1. Ag2ZnSiSe3S [P1]: HSE06 electron band mass 0.17 m0